[r2SCAN+rVV10] KIrSi (No. 129): D_calc = 6.23 g/cc, formation energy ΔEcp relative to the most competing phases = 4 meV atom⁻¹, cohesive energy = 4.92 eV/atom, N(EF) = 0.13 per eV per atom